DFT results

freestanding (010)-oriented nonpolar Pbcn ZrO2 thin film with a thickness of 6 cation layers, reference cell for hkl: 5.0 × 5.6 × 5.2 Å, adsorbate loading per face: 1 H2O per 26 Å² | one-shot HSE06 on r²SCAN+rVV10 orbitals and geometries (remark: not checked against measurements; the Pbcn crystal isn't quite a minimum; it may have no barrier to the lower form; sensitive to the arrangement of H; only metastable; the k-mesh can miss a band edge) | E_vac − E_VBM averaged over both surfaces 8.23 eV | electron affinity χ (two-surface average) 2.12 eV | calculated E_g (counting any surface states) 6.1 eV
a free-standing (111) film of 10 cation layers cut from polar orthorhombic (Pca21) Hf0.5Zr0.5O2, polar axis c, Hf and Zr in alternate planes, with 1 × (F⁻ added on the positive face and O replaced by F on the negative face) per 45 Å² cell | r²SCAN+rVV10 (remark: the same calculation in HSE06 missed its lab check; the k-mesh can miss a band edge) | ionisation energy from the bulk band edge (polarisation's positive face) 7.81 eV | ionisation energy from the bulk band edge (polarisation's negative face) 6.98 eV